Task: estimate the r2SCAN result for Rh2SnP (space group Pmmn).
Answer: P 3p orbital occupancy per atom 3.3 and P 3p-band center vs. E_F (occupied states) -5.63 eV

Task: estimate the r2SCAN result for Al1 In1 Y6 (space group P4/mmm).
Answer: Y 4d orbital occupancy per atom 2.1, Y 4d-band center vs. E_F (occupied states) -1.21 eV, In 5s orbital occupancy per atom 1.2, In 5s-band center vs. E_F (occupied states) -5.66 eV, In 5p orbital occupancy per atom 2.6 and In 5p-band center vs. E_F (occupied states) -1.65 eV

Task: estimate the r2SCAN result for Ba4PtCu3 (space group Pmm2).
Answer: Ba 5p orbital occupancy per atom 6.0, Ba 5p-band center vs. E_F (occupied states) -14.23 eV, Pt 5d orbital occupancy per atom 9.5, Pt 5d-band center vs. E_F (occupied states) -2.84 eV, Cu 3d orbital occupancy per atom 9.9 and Cu 3d-band center vs. E_F (occupied states) -2.84 eV

Q: What does r2SCAN+rVV10 give for C4H7N7O4 (space group P-1)?
A: The N 2p orbital occupancy per atom is 3.0 and the occupied N 2p band centre relative to the VBM is -5.61 eV.

Task: estimate the r2SCAN+rVV10 result for C13H11N3O2S (space group P-1).
Answer: N 2p orbital occupancy per atom 3.2, occupied N 2p band centre relative to the VBM -4.50 eV, S 3p orbital occupancy per atom 1.6 and occupied S 3p band centre relative to the VBM -7.65 eV

Q: What does r2SCAN give for S1 Se1 Si2 Zr2 (space group P4mm)?
A: The Zr 4d orbital occupancy per atom is 3.0, the Zr 4d-band center vs. E_F (occupied states) is -3.52 eV, the Si 3p orbital occupancy per atom is 2.8, the Si 3p-band center vs. E_F (occupied states) is -3.94 eV, the Se 4p orbital occupancy per atom is 4.5 and the Se 4p-band center vs. E_F (occupied states) is -4.23 eV.

Task: estimate the r2SCAN result for Ga3 In1 Mg1 (space group P2_1/c).
Answer: In 5s orbital occupancy per atom 1.2, In 5s-band center vs. E_F (occupied states) -4.69 eV, In 5p orbital occupancy per atom 1.7, In 5p-band center vs. E_F (occupied states) -3.58 eV, Ga 4s orbital occupancy per atom 1.2 and Ga 4s-band center vs. E_F (occupied states) -6.17 eV

Q: What does r2SCAN give for Bi5 Nb4 Rh5 (space group I-4)?
A: The Bi 6p orbital occupancy per atom is 3.4 and the occupied Bi 6p band centre relative to the VBM is -3.01 eV.

Task: estimate the r2SCAN+rVV10 result for Bi2 Ca3 Li3 Sb1 (space group P-62m).
Answer: Sb 5p orbital occupancy per atom 4.9 and occupied Sb 5p band centre relative to the VBM -1.76 eV

Q: What does r2SCAN give for Ag2 Mg3 Ni1 (space group P4/mmm)?
A: The Ni 3d orbital occupancy per atom is 9.1, the Ni 3d-band center vs. E_F (occupied states) is -1.65 eV, the Ag 4d orbital occupancy per atom is 9.9 and the Ag 4d-band center vs. E_F (occupied states) is -5.40 eV.

Q: What does r2SCAN give for Al1 In1 Zn2 Zr2 (space group P-6m2)?
A: The In 5p orbital occupancy per atom is 2.9, the In 5p-band center vs. E_F (occupied states) is -2.91 eV, the Al 3p orbital occupancy per atom is 2.8 and the Al 3p-band center vs. E_F (occupied states) is -2.73 eV.

Q: What does r2SCAN give for O6 Te1 W1 (space group Fm-3m)?
A: The W 5d orbital occupancy per atom is 3.1, the occupied W 5d band centre relative to the VBM is -4.87 eV, the Te 5s orbital occupancy per atom is 0.5, the occupied Te 5s band centre relative to the VBM is -10.60 eV, the Te 5p orbital occupancy per atom is 1.1 and the occupied Te 5p band centre relative to the VBM is -6.61 eV.

Q: What does r2SCAN give for Al1 Sc2 Si1 (space group Amm2)?
A: The Sc 3d orbital occupancy per atom is 1.9, the Sc 3d-band center vs. E_F (occupied states) is -1.48 eV, the Al 3p orbital occupancy per atom is 2.5, the Al 3p-band center vs. E_F (occupied states) is -2.54 eV, the Si 3p orbital occupancy per atom is 3.3 and the Si 3p-band center vs. E_F (occupied states) is -2.72 eV.

Q: What does r2SCAN give for Al1 Cr1 Ir2 (space group I4/mmm)?
A: The Ir 5d orbital occupancy per atom is 8.1, the Ir 5d-band center vs. E_F (occupied states) is -3.39 eV, the Cr 3d orbital occupancy per atom is 4.9, the Cr 3d-band center vs. E_F (occupied states) is -2.42 eV, the Al 3p orbital occupancy per atom is 2.3 and the Al 3p-band center vs. E_F (occupied states) is -4.46 eV.

Q: What does r2SCAN give for Cd3 Co2 La4 (space group P2/m)?
A: The La 5d orbital occupancy per atom is 2.6, the La 5d-band center vs. E_F (occupied states) is -1.65 eV, the La 4f orbital occupancy per atom is 0.2, the La 4f-band center vs. E_F (occupied states) is -1.14 eV, the Co 3d orbital occupancy per atom is 7.8 and the Co 3d-band center vs. E_F (occupied states) is -1.89 eV.

Task: estimate the r2SCAN+rVV10 result for Cl2 Cs2 K2 O1 (space group I4/mmm).
Answer: Cs 5p orbital occupancy per atom 5.9, occupied Cs 5p band centre relative to the VBM -9.30 eV, K 3p orbital occupancy per atom 6.0, occupied K 3p band centre relative to the VBM -13.61 eV, O 2p orbital occupancy per atom 5.4 and occupied O 2p band centre relative to the VBM -0.42 eV

Task: estimate the r2SCAN result for Ca1 Ir8 La3 (space group R3m).
Answer: La 5d orbital occupancy per atom 2.3, La 5d-band center vs. E_F (occupied states) -2.99 eV, La 4f orbital occupancy per atom 0.3, La 4f-band center vs. E_F (occupied states) -1.91 eV, Ir 5d orbital occupancy per atom 8.0 and Ir 5d-band center vs. E_F (occupied states) -2.63 eV

Task: estimate the r2SCAN result for Cu2 Hf1 S4 Tl2 (space group C2/m).
Answer: Tl 6s orbital occupancy per atom 1.9, occupied Tl 6s band centre relative to the VBM -5.30 eV, Tl 6p orbital occupancy per atom 0.9, Cu 3d orbital occupancy per atom 9.7, occupied Cu 3d band centre relative to the VBM -2.42 eV and Hf 5d orbital occupancy per atom 2.7

Q: What does r2SCAN+U give for Ba2 Cu1 F14 Ti2 (space group C2/c)?
A: The Ba 5p orbital occupancy per atom is 6.0, the occupied Ba 5p band centre relative to the VBM is -9.51 eV, the Cu 3d orbital occupancy per atom is 9.1, the occupied Cu 3d band centre relative to the VBM is -2.07 eV, the Ti 3d orbital occupancy per atom is 1.7 and the occupied Ti 3d band centre relative to the VBM is -3.96 eV.

Q: What does r2SCAN+rVV10 give for C13H14N3O4P (space group C2)?
A: The C 2p orbital occupancy per atom is 2.7, the occupied C 2p band centre relative to the VBM is -5.21 eV, the H 1s orbital occupancy per atom is 0.6, the occupied H 1s band centre relative to the VBM is -6.73 eV, the P 3p orbital occupancy per atom is 1.1 and the occupied P 3p band centre relative to the VBM is -6.58 eV.

Q: What does r2SCAN give for La2 Pb1 Pd2 (space group P4/mbm)?
A: The La 5d orbital occupancy per atom is 2.0, the La 5d-band center vs. E_F (occupied states) is -2.36 eV, the La 4f orbital occupancy per atom is 0.2, the La 4f-band center vs. E_F (occupied states) is -1.97 eV, the Pd 4d orbital occupancy per atom is 9.2 and the Pd 4d-band center vs. E_F (occupied states) is -3.28 eV.

Task: estimate the r2SCAN result for Fe1 Pt3 V12 (space group Pmmm).
Answer: V 3d orbital occupancy per atom 4.0, V 3d-band center vs. E_F (occupied states) -1.88 eV, Fe 3d orbital occupancy per atom 6.7, Fe 3d-band center vs. E_F (occupied states) -2.56 eV, Pt 5d orbital occupancy per atom 8.7 and Pt 5d-band center vs. E_F (occupied states) -5.00 eV

Q: What does r2SCAN+rVV10 give for Mg2 Rb2 S2 Se1 (space group C2/m)?
A: The Rb 4p orbital occupancy per atom is 6.0, the occupied Rb 4p band centre relative to the VBM is -11.11 eV, the Se 4p orbital occupancy per atom is 5.5, the occupied Se 4p band centre relative to the VBM is -1.40 eV, the S 3p orbital occupancy per atom is 5.4 and the occupied S 3p band centre relative to the VBM is -2.44 eV.

Task: estimate the r2SCAN+U result for Cr1 Ga1 O6 Sn1 (space group P4_2nm).
Answer: Ga 4s orbital occupancy per atom 0.5, Ga 4s-band center vs. E_F (occupied states) -6.36 eV, Ga 4p orbital occupancy per atom 0.7, Ga 4p-band center vs. E_F (occupied states) -4.33 eV, Cr 3d orbital occupancy per atom 3.9 and Cr 3d-band center vs. E_F (occupied states) -3.83 eV